Calculated properties

ωB97M-V/SMD//B3LYP-D4 gives the aqueous oxidation of the Ge-Ge bond of GeH3-GeH3 (a cluster model of germanium) by H2O2 with HCl (extra explicit H2O: 3, etchant: 1 M and preassociated, oxidation: single-step) (remark: this method missed its lab check; the change with temperature is unreliable; probably too high, as this functional overestimates saddles with a long O-O bond; ωB97M-V's barriers for Ge and SiGe are far above those from measured etch rates) an effective activation Gibbs energy at 80 °C (maximum rise above the lowest preceding minimum, reactants included) of 161.3 kJ/mol and a log₁₀(k_TST/s⁻¹) per bond (80 °C, [preassociated etchant] = 1 M) of -11.0.

ωB97M-V/SMD//B3LYP-D4 gives the aqueous Si(OSiH3)2(OH)-OSiH3 + H3PO4 + H3O⁺ reaction (Si–O cleavage, SiO2 cluster model) (associative route in 1 M pre-associated etchant with 3 extra explicit solvent waters) (remark: this method missed its lab check; the change with temperature is unreliable) an effective activation Gibbs energy at 80 °C (maximum rise above the lowest preceding minimum, reactants included) of 92.2 kJ/mol, a log₁₀(k_TST/s⁻¹) per bond (80 °C, [preassociated etchant] = 1 M) of -0.8 and a log₁₀(k_TST/s⁻¹) per bond (160 °C, [preassociated etchant] = 1 M) of -0.5.

ωB97M-V/SMD//B3LYP-D4 predicts that the aqueous cleavage of the Si-O bond of Si(CH2CH2CF3)(OH)2-OSiH3 (a cluster model of a low-k film or a silane's monolayer) by HF2⁻ (associative pathway, 3 additional explicit waters, etchant concentration 1 mol/L) (remark: this method missed its lab check; the change with temperature is unreliable) has an effective activation Gibbs energy at 80 °C (maximum rise above the lowest preceding minimum, reactants included) of 63.2 kJ/mol and a log10 of the Eyring rate constant per bond (s⁻¹) at 80 °C and 1 M etchant of 3.5.

ωB97M-V/SMD//B3LYP-D4 predicts that wet-chemical oxidation of the Ge–Ge bond in the germanium model GeH(GeH3)(OH)-GeH3 with aqueous H2SO5 as the oxidant (microsolvated by 3 additional waters, 1 M etchant with its components preassociated, oxidation via a stepwise route) (remark: this method missed its lab check; the change with temperature is unreliable; B3LYP-D4 and ωB97M-V disagree, so the saddle may be misplaced; probably too high, as this functional overestimates saddles with a long O-O bond; ωB97M-V's barriers for Ge and SiGe are far above those from measured etch rates) has an effective activation Gibbs energy at 80 °C (maximum rise above the lowest preceding minimum, reactants included) of 113.4 kJ/mol, a log₁₀(k_TST/s⁻¹) per bond (80 °C, [preassociated etchant] = 1 M) of -3.9, an effective activation Gibbs energy at 130 °C (maximum rise above the lowest preceding minimum, reactants included) of 122.0 kJ/mol and a log₁₀(k_TST/s⁻¹) per bond (130 °C, [preassociated etchant] = 1 M) of -2.9.

ωB97M-V/SMD//B3LYP-D4 predicts that the Si-N bond-breaking reaction in wet etching of silicon nitride by aqueous H3PO4 plus H3O⁺ (cluster model Si(OH)F2-NHSiH3) (associative route in 1 M pre-associated etchant with 3 extra explicit solvent waters) (remark: this method missed its lab check; the change with temperature is unreliable; ωB97M-V's Si-N barriers are far below those from measured etch rates) has an effective activation Gibbs energy at 80 °C (maximum rise above the lowest preceding minimum, reactants included) of 62.9 kJ/mol, a log₁₀(k_TST/s⁻¹) per bond (80 °C, [preassociated etchant] = 1 M) of 3.6, an effective activation Gibbs energy at 160 °C (maximum rise above the lowest preceding minimum, reactants included) of 80.7 kJ/mol and a log₁₀(k_TST/s⁻¹) per bond (160 °C, [preassociated etchant] = 1 M) of 3.2.

ωB97M-V/SMD//B3LYP-D4 predicts that W-O bond breaking by HBr(aq) in WO3 modeled as a WO2(OH)-OWO2OH cluster (3 more waters included explicitly, 1 mol dm⁻³ etchant with its components already associated, metal first takes up the new ligand) (remark: this method missed its lab check; the change with temperature is unreliable; the metal has fewer neighbors than in many solids, so may react far more easily than its film; the metal may hold too few waters; ωB97M-V's barriers on metals are below measured ones; forms with a further bridge, which can be much lower, were left out) has an effective activation Gibbs energy at 80 °C (maximum rise above the lowest preceding minimum, reactants included) of 60.1 kJ/mol and a log₁₀(k_TST/s⁻¹) per bond (80 °C, [preassociated etchant] = 1 M) of 4.0.

ωB97M-V/SMD//B3LYP-D4 predicts that the aqueous cleavage of the Si-Ge bond of Si(GeH3)3-GeH3 (a cluster model of SiGe) by F⁻ with NH4⁺ (3 further explicit waters, etchant at 1 mol/L, its parts already together, associative path) (remark: this method missed its lab check; the change with temperature is unreliable; ωB97M-V's barriers for Ge and SiGe are far above those from measured etch rates) has an effective activation Gibbs energy at 80 °C (maximum rise above the lowest preceding minimum, reactants included) of 131.0 kJ/mol and a log₁₀(k_TST/s⁻¹) per bond (80 °C, [preassociated etchant] = 1 M) of -6.5.

ωB97M-V/SMD//B3LYP-D4 predicts that the aqueous cleavage of the Si-O bond of Si(OH)3-OH by water (4 further explicit waters, in pure water, associative path) (remark: this method missed its lab check; the change with temperature is unreliable) has an effective activation Gibbs energy at 80 °C (maximum rise above the lowest preceding minimum, reactants included) of 100.0 kJ/mol, a log10 of the Eyring rate constant per bond (s⁻¹) in pure water at 80 °C of -1.9, an effective activation Gibbs energy at 160 °C (maximum rise above the lowest preceding minimum, reactants included) of 117.9 kJ/mol and a log10 of the Eyring rate constant per bond (s⁻¹) in pure water at 160 °C of -1.3.

ωB97M-V/SMD//B3LYP-D4 predicts that Sc-N bond breaking by HF(aq) in ScN modeled as a ScCl2(H2O)-NHSc(OH)2(H2O) cluster (3 additional explicit H₂O, etchant at 1 mol L⁻¹, path starting with binding of the new group at the metal center) (remark: this method missed its lab check; the change with temperature is unreliable; the metal has fewer neighbors than in many solids, so may react far more easily than its film; the metal may hold too few waters; ωB97M-V's barriers on metals are below measured ones; forms with a further bridge, which can be much lower, were left out) has an effective activation Gibbs energy at 80 °C (maximum rise above the lowest preceding minimum, reactants included) of 74.2 kJ/mol and a log10 of the Eyring rate constant per bond (s⁻¹) at 80 °C and 1 M etchant of 1.9.

ωB97M-V/SMD//B3LYP-D4 gives Si-Si bond cleavage in SiF3-SiH2F (a cluster model of silicon) by OH⁻ in aqueous solution (associative pathway, 3 additional explicit waters, etchant concentration 1 mol/L) (remark: this method missed its lab check; the change with temperature is unreliable) an effective activation Gibbs energy at 80 °C (maximum rise above the lowest preceding minimum, reactants included) of 76.9 kJ/mol and a log10 of the Eyring rate constant per bond (s⁻¹) at 80 °C and 1 M etchant of 1.5.

ωB97M-V/SMD//B3LYP-D4 predicts that the reaction of the OH⁻ anion with GaCl2(H2O)–SbH2 (model compound for GaSb) that cleaves the Ga–Sb linkage in water (1 M etchant, +3 explicit H2O, hydrolytic cleavage) (remark: this method missed its lab check; the change with temperature is unreliable; the metal has fewer neighbors than in many solids, so may react far more easily than its film; the metal may hold too few waters; ωB97M-V's barriers on metals are below measured ones) has an effective activation Gibbs energy at 80 °C (maximum rise above the lowest preceding minimum, reactants included) of 99.9 kJ/mol and a log10 of the Eyring rate constant per bond (s⁻¹) at 80 °C and 1 M etchant of -1.9.

ωB97M-V/SMD//B3LYP-D4 gives the aqueous cleavage of the Si-N bond of Si(NHSiH3)F2-NHSiH3 (a cluster model of silicon nitride) by OH⁻ with N(CH3)4⁺ (3 further explicit waters, etchant at 1 mol/L, its parts already together, associative path) (remark: this method missed its lab check; the change with temperature is unreliable; ωB97M-V's Si-N barriers are far below those from measured etch rates) an effective activation Gibbs energy at 80 °C (maximum rise above the lowest preceding minimum, reactants included) of 52.5 kJ/mol and a log₁₀(k_TST/s⁻¹) per bond (80 °C, [preassociated etchant] = 1 M) of 5.1.